Calculated properties

C on O's site with added F near the interface of amorphous SiO2 on amorphous InGaZnO4, 5.4 Å into the amorphous InGaZnO4 from interface 1 by HISS (remark: one site in one model; a metastable level in HSE06; includes a wider rearrangement of the stack; an unsure charge correction; the same calculation in HSE06 missed its lab check) → ε(+4/+3) − E_VBM, a-InGaZnO4 1.13 eV
GaAs (gallium arsenide), platinum replacing gallium, charge +1, spin 1, about Cs symmetry, nucleus: As with 4 Ga at 2.45 to 2.46 Å, 6.2 Å from the atom with the most spin, mean of 2 alike, the lower in isotropic coupling's size of 2 such by PBEsol on HSE06 geometries (remark: the ground state is unsure; sensitive to the k-mesh; the isotropic part lacks core polarization; in a test radical the isotropic part was over 25% off the all-electron value) → ⁷⁵As isotropic hfcc 11.8 MHz, b(⁷⁵As) (anisotropic hf term, A∥ = a + 2b) 7.34 MHz
Si2N2O in Cmc21, B on Si's site next to O on N's site, in its lowest form at each charge by HSEsol (remark: not checked against measurements) → relaxation volume ΔV_rel of the +1 charge state, Fermi energy at the valence band edge -8.5 Å³, trace of the relaxation volume tensor for q = +1, E_F at the CBM 0.9 Å³
CuAu-I ordered GaInAs2, platinum replacing gallium, atomically ordered alloy, global-minimum geometry for each charge state q by r2SCAN meta-GGA (remark: not checked against measurements) → relaxation volume ΔV_rel of the -1 charge state, Fermi energy at the valence band edge -2.6 Å³, trace of the relaxation volume tensor for q = -1, E_F at the CBM -18.0 Å³, ∂E^f/∂ε_biax, (001) plane, tensile ε > 0, q = -1, E_F = VBM -83 meV/%, dE_f/dε under uniaxial stress ∥ [100] (tetragonal setting, tensile ε > 0, charge state -1, E_F = E_VBM) -41 meV/%
BaZrO3 (perovskite, 8 f.u.) with Y-for-Zr substitution (×1) and interstitial H (×1), most stable configuration found, fully relaxed, P1 symmetry, pseudocubic a ≤ b ≤ c, clamped single-domain values at 0 K by DFT-LDA (remark: the same calculation in r2SCAN+rVV10 missed its lab check; the cell is polar, so this may be a frozen ferroelectric's response) → Tr(ε_static)/3 45.0, static relative permittivity along the a axis 40.3, static permittivity ε_b 52.9, c-axis static dielectric constant 41.9
monoclinic ZrO2 in P2_1/c, complex formed by aluminum replacing zirconium and hydrogen in an interstitial position, charge +1, spin 1/2, about C1 symmetry, nucleus: O with 3 Zr at 2.14 to 2.23 Å, with the most spin by r2SCAN on HSE06 geometries (remark: a lower, rearranged state exists) → ¹⁷O nuclear quadrupole coupling e²Qq/h -10.9 MHz, local spin population from Voronoi analysis 0.683 electrons
surface reaction Ru(C2H5)Cl(CO)3* + H* ⟶ RuCl(CO)3* + C2H6* on the Al/Ru-terminated RuAl(110) slab by harmonic transition-state theory on optB88-vdW//rev-vdW-DF2 (remark: the same calculation in rev-vdW-DF2 missed its lab check on barriers; a ligand is bound by another atom than usual) → 200 °C forward rate constant per site at unit coverages, log10(k/s⁻¹) -5.9, 300 °C forward rate constant per site at unit coverages, log10(k/s⁻¹) -2.2, 400 °C forward rate constant per site at unit coverages, log10(k/s⁻¹) 0.4
reactant complex of the gas-phase oxidative addition MoHCp(CO)2 + Si2H6 → MoH(SiH3)2Cp(CO)2, singlet state by r2SCAN-D4//ωB97X-D3(BJ) (remark: not checked against measurements) → enthalpy minus the summed enthalpies of the isolated reactants, all at 298 K -147.2 kJ/mol
a Ga dangling bond (backed by two As and one O) with Mg in place of the Ga near the interface of Al2O3 on cation-terminated In0.5Ga0.5As(001), 0.3 Å into the In0.5Ga0.5As from interface 2, the lower cation-terminated (001) face of In0.5Ga0.5As against Al2O3 by r2SCAN meta-GGA (remark: one site in one model; the defect moves or rebonds away from this site; not checked against measurements) → passivation reaction energy (negative if exothermic) exchanging atoms with hcp Mg and α-Ga (Fermi level at mid-gap of In0.5Ga0.5As) -1.48 eV
solid Hf(C6H10NO2)2(OtBu)2 (C6H10NO2 has SMILES CC([O-])=CC(=O)N(C)C), molecular solid, C2/c, 2 f.u. per primitive cell, assumed isostructural with the titanium analogue by PBE0-D4//rev-vdW-DF2 (remark: the same calculation in rev-vdW-DF2 missed its lab check on differences between like compounds) → ΔH_subl at T = 298 K 128.2 kJ/mol
clean (111) surface of iridium, surface Ir atom (bonded to 9 Ir, and to Hf of the adsorbate; level with the adsorbate-free surface's top heavy atom; one of 2 alike) beside intact adsorbed Hf(NEtMe)4, at a coverage of 0.63/nm² by RPBE ΔSCF on r2SCAN+rVV10 geometries (remark: its lab check passed, but had no case like this) → BE(Ir 4f7/2) relative to the Fermi edge with single-line experimental calibration 60.25 eV, Ir 4f7/2 relative binding energy (substrate line set to zero) -0.56 eV
monoclinic HfO2 in P2_1/c, complex formed by tungsten replacing hafnium and a native oxygen interstitial, charge -1, spin 1/2, about C1 symmetry, nucleus: Hf with 8 O at 2.06 to 2.44 Å, 3.4 Å from the atom with the most spin by DD-PBE0 on HSE06 geometries → local spin population from Voronoi analysis 0.004 electrons
gaseous MoMe(CO)3, name: tricarbonyl(methyl)molybdenum by binary-encounter-Bethe (BEB) theory on G0W0 levels//ωB97X-D3(BJ) (remark: not checked against measurements) → σ_max (total electron-impact ionization) 18.5 Å², electron energy at which the ionization cross section peaks 80 eV
amorphous In-Ga-Zn-O (In:Ga:Zn = 2:1:2), O atom (bonded to 1 In, 1 Ga and 1 Zn at 1.83 to 2.25 Å), quenched, defect-free, sample ID 7 by r2SCAN meta-GGA (remark: such values missed their lab check; a learned potential made the glass) → ¹⁷O QCC (C_Q) 5.79 MHz, quadrupole asymmetry parameter η 0.50
intermetallic Al3Ti in I4/mmm, free-standing 2.28 nm thick (112) film, D0₂₂ structure, 10 atomic layers by PBEsol on rescaled r2SCAN geometries (remark: functionals differ widely on its moments) → largest local magnetic moment on any atom 0.00 μB
amorphous Al2O3 surface with 7.2 OH groups per nm², band of the O-H stretch of OH bonded to two Al (the higher in wavenumber of 2 such; one mode per cell), slab model with a cell area of 1.1 nm² by DFT (PBEsol) (remark: such values missed their lab check in r2SCAN+rVV10; one small patch, and a learned potential made the glass) → ν̃_harm 3770 cm^-1